Be1 Ca1 Se2 (I-42d, no. 122)
functional: BEEF-vdW
formation energy: -1.25 eV per atom

Hg5 S3 Se2 (Cm, no. 8)
functional: PET-OMAD-S (machine-learned potential)
formation energy: -0.19 eV per atom